First-principles data

r2SCAN gives a neutral calcium vacancy in intermetallic CaAuZn3 (space group C2/c) (30-site supercell) a density of states N(E) averaged over approximately EF ± 0.4 eV of 0.391 states/eV per atom.
r²SCAN+SOC predicts that a neutral copper antisite on the gallium site (3-fold site) in intermetallic La2Cu3Ga6 (space group P31m) (33-atom supercell, referenced to the pure elements) (remark: doubtful: it includes the strain energy of another functional's geometry) has a formation energy E_f of 1.01 eV.
r²SCAN+SOC gives the neutral mercury self-interstitial in cadmium mercury zinc telluride CdHg2Zn3Te6 (space group Cm) (36-atom supercell, referenced to the pure elements) (remark: doubtful: it includes the strain energy of another functional's geometry) a formation energy E_f of 1.62 eV.
r2SCAN predicts that the (110) facet of strontium tungsten oxide SrWO4 (space group Cmc2_1) (t_film = 3.7 Å) has an E_vac − E_VBM of 6.75 eV.
r²SCAN+D4 gives the (100) facet of sodium gold oxide NaAuO2 (space group Cmcm) (t_film = 7.2 Å) a surface energy γ of 0.36 J/m^2.
v2-sregTM gives the (100) facet of Hf3NbCN2 (space group Imm2) (t_film = 11.1 Å) a density of states N(E) averaged over approximately EF ± 0.2 eV of 0.497 states/eV per atom.
BEEF-vdW gives intermetallic BaLa2Zn3 (space group P4/mmm) a density of states N(E) averaged over approximately EF ± 0.4 eV of 0.951 states/eV per atom.
r2SCAN gives La substituting for Zr in ZrV2O7 (space group Pa-3) (1 in 4) an a-axis lattice constant of 9.071 angstrom, an average nearest-neighbor distance at the 6-coordinate dopant site of 2.396 angstrom and a ΔV/V (per-atom volumes) of 5.385 %.
HSE06 predicts that the (111) facet of calcium magnesium oxide Ca6Mg2O (space group Fm-3m) (t_film = 5.8 Å) (remark: doubtful) has a density of states N(E) averaged over approximately EF ± 0.2 eV of 0.752 states/eV per atom.
WC gives LaFe2Ga9 (space group P6/mmm) a density of states N(E) averaged over approximately EF ± 0.4 eV of 0.471 states/eV per atom.
WC gives the (100) facet of intermetallic TiCo3 (space group I4/mmm) (t_film = 5.3 Å) (remark: doubtful: it includes the strain energy of another functional's geometry) a surface energy γ of 3.08 J/m^2.
r²SCAN+rVV10+SOC gives the (11-20) facet of vanadium hafnium niobium carbide VHfNbC3 (space group P3m1) (t_film = 7.8 Å) a computed bandgap of 0.00 eV.
r²SCAN-L predicts that a neutral Ta vacancy (next to 6 Se) in TaWSe2Te2 (space group P3m1) (36-atom cell) (remark: doubtful: the cells may differ in a second way, such as a distortion that only some of them made, so their differences needn't come from the stated change) has a density of states N(E) averaged over approximately EF ± 0.4 eV of 0.401 states/eV per atom.
r2SCAN gives a neutral zinc vacancy in lanthanum manganese zinc nitride La2MnZnN (space group P4/mmm) (30-site supercell) a density of states N(E) averaged over approximately EF ± 0.4 eV of 0.609 states/eV per atom, a M_tot per cell of 0.000 μ_B and a maximum atom-resolved spin moment of 3.136 μ_B.
HSE06 gives the (010) facet of SrSbO2Cl (space group P2_1/m) (t_film = 4.2 Å) a surface energy γ of 0.33 J/m^2.
PBEsol gives a neutral sulfur vacancy (3-fold site) in AuSbS2 (space group P-1) (32-site supercell) an average outward displacement of the defect's nearest neighbors of -0.124 angstrom and a maximum displacement of a host atom from its unrelaxed position of 1.216 angstrom.